Calculated properties

DFT (r2SCAN) predicts that the 189Os nuclear gamma resonance (NGR) spectrum of RbK3Os2O6 (P-3, trigonal) has a quadrupolar coupling constant at the Os nucleus of 4.67 mm/s, a principal EFG component V_zz at the Os site of 6.56 ×10²¹ V/m² and an EFG asymmetry parameter η at the Os site of 0.00. DFT (r2SCAN) predicts that the 189Os nuclear gamma resonance (NGR) spectrum of PbOsO3 (Fd-3m, cubic) has a quadrupolar coupling constant at the Os nucleus of -7.61 mm/s, a principal EFG component V_zz at the Os site of -10.7 ×10²¹ V/m² and an EFG asymmetry parameter η at the Os site of 0.62. DFT (r2SCAN) gives the 189Os nuclear gamma resonance (NGR) spectrum of LaOsRhB2 (F222, orthorhombic) a quadrupolar coupling constant at the Os nucleus of 25.04 mm/s, a principal EFG component V_zz at the Os site of 35.2 ×10²¹ V/m² and an EFG asymmetry parameter η at the Os site of 0.12. DFT (r2SCAN) predicts that the 189Os nuclear gamma resonance (NGR) spectrum of Fr4OsO6 (R-3c, rhombohedral) has a quadrupolar coupling constant at the Os nucleus of -1.56 mm/s, a principal EFG component V_zz at the Os site of -2.19 ×10²¹ V/m² and an EFG asymmetry parameter η at the Os site of 0.00. DFT (r2SCAN) predicts that the 189Os Mössbauer spectrum of KTlOs2O8 (C2/m) has a quadrupolar coupling constant at the Os nucleus of -11.55 mm/s, a principal EFG component V_zz at the Os site of -16.2 ×10²¹ V/m² and an EFG asymmetry parameter η at the Os site of 0.40. DFT (r2SCAN) predicts that the 189Os nuclear gamma resonance (NGR) spectrum of Cu2ZnOsO6 (C2/c, monoclinic) has a quadrupolar coupling constant at the Os nucleus of -14.94 mm/s, a principal EFG component V_zz at the Os site of -21.0 ×10²¹ V/m² and an EFG asymmetry parameter η at the Os site of 0.09. DFT (r2SCAN) predicts that the 189Os nuclear gamma resonance (NGR) spectrum of U2Os2Zn (Immm, orthorhombic) has a quadrupolar coupling constant at the Os nucleus of 32.19 mm/s, a principal EFG component V_zz at the Os site of 45.2 ×10²¹ V/m² and an EFG asymmetry parameter η at the Os site of 0.33.